First-principles data

Y3C4Cl2 (C2/m)
functional: r2SCAN+rVV10
transport spin polarization (negative if minority spins dominate): 0.0 %
root mean square Fermi velocity: 5.92 10⁵ m/s
minimum plasma frequency over all directions: 0.37 eV
ρ × λ: 25.6 10⁻¹⁶ Ω m²
product of bulk resistivity and mean free path along the most favourable axis: 14.7 10⁻¹⁶ Ω m²
free-carrier plasma frequency along the direction where it is highest: 4.76 eV

CaAgBi (P63mc)
functional: HSE06 with spin-orbit coupling
bandgap calculated using HSE06 with SOC: 0.00 eV
E_inv (HSE06, negative for inverted bands): -0.09 eV

NbOCl2 (C2), gap: HSE06, wavelength: 420, thickness: 500
functional: an independent-particle absorption spectrum (r2SCAN+rVV10, shifted to HSE06's gap)
computed offset of the absorption edge above E_g: 0.20 eV
optical constant n at 420 nm: 2.75
Δn at 420 nm: 1.264

Ca2PdC3 (P-3m1)
functional: r²SCAN
mass density: 3.27 g/cm^3
energy relative to the most stable decomposition products: 102 meV per atom
cohesive energy: 5.44 eV per atom
D(E_F): 0.28 per eV per atom

AgAlS2 (Ibam)
functional: r2SCAN+D4
computed min. direct gap: 2.54 eV
lab value: AgAlS2 (chalcopyrite, I-42d): band gap 3.13 eV

LaCoH5 (Immm)
functional: r2SCAN+rVV10
mass density: 5.44 g/cm^3
energy relative to the most stable decomposition products: 27 meV per atom
cohesive energy: 3.48 eV per atom

NdLuO2Br2 (P4mm)
functional: r2SCAN+rVV10
cell volume per atom: 20.3 Å³ per atom

TlBi3O4I2 (Amm2)
functional: DD-RSH-CAM with spin-orbit coupling
computed band gap: 2.28 eV

dolomite-type MgCd(CO3)2 (R-3)
functional: r²SCAN
remark: or more
effective hole mass m_h* along the direction of largest mass: 50 m0

AgNbMoO6 (P-421m)
functional: PBE0
total magnetic moment per atom: 0.00 μB per atom

Hg3(SO4)S2 (R3m)
functional: rev-vdW-DF2
formation energy from the elements: -0.62 eV per atom

stannite-type Cu2HgGeS4
functional: r²SCAN
ε_∞ (r2SCAN): 10.54

NaScSe2 (R-3m)
functional: HSE06+D3
computed band gap: 2.06 eV

AgSbP2Se6 (R3)
functional: r2SCAN+rVV10
mass density: 5.03 g/cm^3
energy relative to the most stable decomposition products: -12 meV per atom
cohesive energy: 3.11 eV per atom

ZrCuSiP (P4/nmm), wavelength: 633, thickness: 10
functional: r²SCAN
lowest plasma energy E_p over electric-field directions: 2.20 eV
optical reflectance for 633 nm light: 49 %
plasmonic figure of merit −ε′/ε″ at 633 nm: 0.00
CIE 1976 lightness (L*): 75
a* (+ red, − green): -1
color coordinate b*: 3

Ca3Co2O6 (C2/m)
functional: r²SCAN
mass density: 4.14 g/cm^3
energy relative to the most stable decomposition products: 138 meV per atom
cohesive energy: 5.25 eV per atom

CaGe2S5 (Fd-3m)
functional: r2SCAN+rVV10
total magnetic moment per atom: 0.00 μB per atom

GaHfTa2N2 (P63/mmc)
functional: r2SCAN, for the best-conducting or the mean polarisation
first plasmon energy E_p (best-conducting or mean polarisation): 19.54 eV

Gd2Ni3B6 (Cmmm)
functional: r²SCAN
modulus of rigidity: 143 GPa
tensile modulus: 344 GPa

(331) zinc-blende BePo surface (F-43m)
functional: r²SCAN
remark: may be polar
surface energy γ: 0.53 J m⁻²

TlCrGeS4 (Pm)
functional: r²SCAN
mass density: 4.68 g/cm^3
energy relative to the most stable decomposition products: 52 meV per atom
cohesive energy: 3.68 eV per atom

AgHg2Te2I (Imm2)
functional: r2SCAN+rVV10
formation energy from the elements: -0.19 eV per atom

KBa4Zn2Al3Bi (P-6m2)
functional: r²SCAN
mass density: 4.76 g/cm^3
energy relative to the most stable decomposition products: 39 meV per atom
cohesive energy: 2.71 eV per atom
D(E_F): 0.14 per eV per atom

TlI3 (C2/m)
functional: r2SCAN, of the electrons alone, at long wavelengths
birefringence magnitude: 2.580
optical refractive index: 3.164